Ga4As3Bi [No. 25], (001) biaxial strain, ε = -1.5% by RPBE → computed E_gap 0.00 eV